Calculations on the (1 0 0) facet of monoclinic bismuth selenide (Bi<sub>2</sub>Se<sub>3</sub>) (P2<sub>1</sub>/m, monoclinic) (14.4 Å film) with WC (remark: doubtful: it includes the strain energy of another functional's geometry) yield an E<sub>surf</sub> of 0.13 J m⁻².

Calculations on the (1 1 0) facet of orthorhombic ordered Hf<sub>0.5</sub>Ti<sub>0.5</sub>Se<sub>2</sub> (Imma, orthorhombic) (12.9 Å film) with GAM (remark: doubtful: it includes the strain energy of another functional's geometry) yield an E<sub>surf</sub> of 0.21 J m⁻².

With HSE06, we obtain for the (1 1 0) facet of tetragonal Sc<sub>5</sub>CoAg<sub>4</sub> (P4/mmm, tetragonal) (9.2 Å film) (remark: doubtful: it includes the strain energy of another functional's geometry) an E<sub>surf</sub> of 1.30 J m⁻².

With HSE06, we obtain for the (0001) surface of Na3Bi (P-3c1) (14.4 Å film) an E<sub>surf</sub> of 0.25 J m⁻².